r2SCAN+rVV10 gives initially clean NbN(100) with 10.3 nm⁻² of N replaced, each by 3 F (simulation cell with a 0.78 nm² cross-section parallel to the surface) (remark: a rebuilt layer, which a real surface needn't reach; from a provisional projection; the slab may be too thin) a bond-averaged F-Nb ICOHP for added F atoms with Nb coordination number 2 of -3.43 eV and an average F–Nb ICOBI of added F atoms coordinated to 2 Nb of 0.38.